Calculated properties

tetragonal Sc2Pd3Ag in P4mm, (001) in-plane biaxial strain of +2%
functional: r²SCAN
out-of-plane strain normal to (001): -2.024 %

tetragonal VFeNi2 in P4/mmm, (001) in-plane biaxial strain of +1%
functional: GGA-PBEsol
remark: doubtful
out-of-plane strain normal to (001): -0.923 %

tetragonal AgCuAl2S4 in I-42m, (001) in-plane biaxial strain of +0.5%
functional: HSE
out-of-plane strain normal to (001): -0.651 %

tetragonal TaW5Mo4 in P4/mmm, (001) in-plane biaxial strain of +1.5%
functional: r²SCAN
out-of-plane strain normal to (001): -1.129 %

AlHf2NbO8 in I-4m2, -0.8% biaxial strain in the (001) plane
functional: HSE
out-of-plane strain normal to (001): 0.570 %

tetragonal FeCo2PtN in P4/mmm, (001) in-plane biaxial strain of -2%
functional: GGA-PBEsol
out-of-plane strain normal to (001): 1.528 %

tetragonal Pr2Zr2O5S2 in I4/mmm, (001) in-plane biaxial strain of -3%
functional: GGA-PBEsol
out-of-plane strain normal to (001): 3.039 %

tetragonal ordered In0.5Ga0.5Bi in I-42d, (001) in-plane biaxial strain of +2.4%
functional: r²SCAN
out-of-plane strain normal to (001): -2.633 %

RuRhCo2Al4 in I4/mmm, +1.5% biaxial strain in the (001) plane
functional: r²SCAN
out-of-plane strain normal to (001): -0.914 %

tetragonal RhNi4 in I4/mmm, (001) in-plane biaxial strain of -1%
functional: GGA-PBEsol
out-of-plane strain normal to (001): 1.249 %

chalcopyrite ZnSiP2 in I-42d, +1.6% biaxial strain in the (001) plane
functional: HSE
out-of-plane strain normal to (001): -1.517 %

tetragonal Ti2Cr in I4/mmm, (001) in-plane biaxial strain of -3%
functional: r²SCAN
out-of-plane strain normal to (001): 3.394 %